{"compound": "tetragonal SrCu2O2(100) with a cubic MgAl2O4(111) overlayer", "method": "r2SCAN+rVV10", "work of separation [J/m²]": 2.80, "minimum atom–atom distance between film and substrate [Å]": 1.72, "interface dipole [eV]": -1.00}
{"compound": "monoclinic AlNbO4(20-1) with a rhombohedral Bi2Te3(0001) overlayer", "method": "r2SCAN+rVV10", "work of separation [J/m²]": 0.25, "minimum atom–atom distance between film and substrate [Å]": 3.07, "interface dipole [eV]": -0.50}